{"formula": "MgNbPt2", "sg": "P4/mmm, no. 123", "case": "neutral Nb-on-Mg antisite, cell size N_atoms = 32", "xc": "r2SCAN", "DOS near E_F (about ±0.4 eV) [states/eV per atom]": 0.519}
{"formula": "LaNiCu11", "sg": "P-1, no. 2", "xc": "LDA", "DOS near E_F (about ±0.4 eV) [states/eV per atom]": 0.371}
{"formula": "Pt2Sn3", "sg": "P63/mmc, no. 194", "case": "substitutional Pb on the Pt site, 25% Pb-doped", "xc": "PBEsol", "DOS near E_F (about ±0.4 eV) [states/eV per atom]": 0.401}
{"formula": "WCrB", "sg": "Pnma, no. 62", "case": "neutral W-site vacancy, cell size N_atoms = 24", "xc": "r2SCAN", "DOS near E_F (about ±0.4 eV) [states/eV per atom]": 0.521}
{"formula": "CoCuAl2", "sg": "Cmme, no. 67", "xc": "HSEsol", "DOS near E_F (about ±0.4 eV) [states/eV per atom]": 0.098}
{"formula": "La5SiTe4", "sg": "I4/m, no. 87", "xc": "HSE06", "DOS near E_F (about ±0.4 eV) [states/eV per atom]": 0.443}
{"formula": "TiRuRhAl", "sg": "F-43m, no. 216", "xc": "vdW-DF-cx", "DOS near E_F (about ±0.4 eV) [states/eV per atom]": 0.154}
{"formula": "Zr3Ti3GaBiSb", "sg": "P-6, no. 174", "xc": "WC", "DOS near E_F (about ±0.4 eV) [states/eV per atom]": 0.617}
{"formula": "Sr2CuS3", "sg": "Immm, no. 71", "xc": "MS-PBEl", "DOS near E_F (about ±0.4 eV) [states/eV per atom]": 0.117}
{"formula": "Sn3PbSi2", "sg": "I-4m2, no. 119", "xc": "PBEsol+D3", "DOS near E_F (about ±0.4 eV) [states/eV per atom]": 0.139}
{"formula": "TiSn2TaS8", "case": "neutral S vacancy (next to 2 Sn and 1 Ti) in a sheet, 36-atom cell", "xc": "HISS+SOC", "DOS near E_F (about ±0.4 eV) [states/eV per atom]": 0.088}
{"formula": "VRh3", "sg": "P63/mmc, no. 194", "case": "neutral interstitial N atom, cell size N_atoms = 24", "xc": "PBEsol", "DOS near E_F (about ±0.4 eV) [states/eV per atom]": 0.746}
{"formula": "Au4Ag", "sg": "I4/mmm, no. 139", "case": "neutral Au-site vacancy (next to 12 Au), cell size N_atoms = 25", "xc": "OFR2", "DOS near E_F (about ±0.4 eV) [states/eV per atom]": 0.267}
{"formula": "AuPb3", "sg": "I-42m, no. 121", "case": "substitutional Si on the Pb site (2-fold site), 8.33% Si-doped", "xc": "r2SCAN", "DOS near E_F (about ±0.4 eV) [states/eV per atom]": 0.445}
{"formula": "IrIn6", "sg": "P4/mmm, no. 123", "case": "substitutional Ge on the In site (site 1 of 3), substituted fraction x = 1/24", "xc": "PBEsol", "DOS near E_F (about ±0.4 eV) [states/eV per atom]": 0.426}
{"formula": "Zr3TaS8", "sg": "R-3m, no. 166", "xc": "optB88-vdW", "DOS near E_F (about ±0.4 eV) [states/eV per atom]": 0.327}
{"formula": "Ti2GaC MAX phase", "sg": "P63/mmc, no. 194", "case": "substitutional Si on the C site, 12.5% Si-doped", "xc": "r2SCAN-L", "DOS near E_F (about ±0.4 eV) [states/eV per atom]": 0.427}
{"formula": "A15 V3Pt", "case": "substitutional Ta on the vanadium site, substituted fraction x = 1/24", "xc": "r2SCAN", "DOS near E_F (about ±0.4 eV) [states/eV per atom]": 1.145}
{"formula": "tantalum mononitride (TaN)", "sg": "P-62m, no. 189", "case": "substitutional Na on the Ta site (6-fold site), substituted fraction x = 1/18", "xc": "PBEsol", "DOS near E_F (about ±0.4 eV) [states/eV per atom]": 0.172}
{"formula": "SrPdIn", "sg": "Pnma", "xc": "HSE06", "DOS near E_F (about ±0.4 eV) [states/eV per atom]": 0.441}
{"formula": "Ga3Al3NAs5", "sg": "Pm, no. 6", "xc": "optB88-vdW", "DOS near E_F (about ±0.4 eV) [states/eV per atom]": 0.027}
{"formula": "ScZrN2", "sg": "R-3m", "xc": "LDA", "DOS near E_F (about ±0.4 eV) [states/eV per atom]": 0.234}
{"formula": "MgZr3N", "sg": "Pmmm", "case": "neutral B interstitial, 30-atom cell", "xc": "r2SCAN+SOC", "DOS near E_F (about ±0.4 eV) [states/eV per atom]": 0.510}
{"formula": "Sc2Cu2In", "sg": "P4/mbm, no. 127", "case": "substitutional Pt on the Cu site, substituted fraction x = 1/12", "xc": "AM05", "DOS near E_F (about ±0.4 eV) [states/eV per atom]": 0.682}